DFT results

DFT (r2SCAN) gives Ni3Al (P6_3/mmc) a volume of 11.0 Å³/atom.
r²SCAN+rVV10 gives Rb3TlU2Te6 (C2/m) an energy above hull of 12 meV/atom, a cohesive energy of 3.73 eV/atom, a density of 5.99 g/cm³ and a formation energy with spin-orbit coupling of -1.061 eV/atom.
DFT (r2SCAN) predicts that ScHf2Pd9 (P4/mmm) has a reflectance (450 nm) of 66 %, a reflectance (550 nm) of 61 %, a reflectance (633 nm) of 58 % and a reflectance (650 nm) of 57 %.
DFT (r2SCAN) predicts that LaZnGeF (P4/nmm) has an interband ε2 (0.5 eV) of 6.3, an interband ε2 (0.75 eV) of 3.7, an interband ε2 (1 eV) of 3.1, an interband ε2 (1.25 eV) of 5.0, an interband ε2 (1.5 eV) of 8.6 and an interband ε2 (2 eV) of 12.
DFT (r2SCAN) gives V3Mo3Ge2 (R32) a plasma frequency of 3.01 eV, a rms Fermi velocity of 3.49 ×10⁵ m/s, a resistivity times mean free path of 19.6 ×10⁻¹⁶ Ω m², a lowest plasma frequency of 2.97 eV, a highest plasma frequency of 3.07 eV and a resistivity times mean free path along best axis of 19.0 ×10⁻¹⁶ Ω m².
DFT (r2SCAN) gives Ti2PtAuAl2 (P-6m2) a site moments (Ti) of 0.64 μB, a site moments (Pt) of 0.04 μB and a site moments (Au) of 0.03 μB.
DFT (r2SCAN) predicts that ordered Hf0.5Zr1.5Si (Fmm2) has an interband ε2 (0.5 eV) of 42, an interband ε2 (0.75 eV) of 34, an interband ε2 (1 eV) of 32, an interband ε2 (1.25 eV) of 27, an interband ε2 (1.5 eV) of 22 and an interband ε2 (2 eV) of 19.
r²SCAN+rVV10 predicts that CH3Br (Cmc2_1) has an electron effective mass of 0.87 m_e.
DFT (r2SCAN) gives Sr2YZn4Si4 (Immm) a wavelength (dip in reflectance) of 740 nm and a reflectance (dip in reflectance) of 36 %.
r²SCAN+rVV10 gives CsPuSiS4 (P-1) a site moments (Pu) of 4.76 μB.
DFT (r2SCAN) gives FrHg3F9 (P6/mmm) an electrons per atom (filled shells, Hg 5d) of 9.6, a band centre from the Fermi level (filled shells, Hg 5d) of -4.78 eV, an electrons per atom (filled shells, F 2p) of 5.7 and a band centre from the Fermi level (filled shells, F 2p) of -2.76 eV.
DFT (r2SCAN) gives K3NaPb2O6 (C2/m) an energy above hull of 0.0 meV/atom, a cohesive energy of 3.64 eV/atom, a density of 5.88 g/cm³ and a formation energy with spin-orbit coupling of -1.404 eV/atom.